Calculated properties

GaN [P6<sub>3</sub>mc], Ca_Ga at an a-type edge threading dislocation, Burgers vector 1/3⟨11-20⟩, line along [0001], glide plane (1-100), core structure: 5/7 ring, one defect per 10.4 Å of line / r2SCAN / nearest-neighbour distance of Ca in the bulk, charge state -1 2.22 Å / Lowdin charge of Ca, bulk defect in charge state -1 1.83 e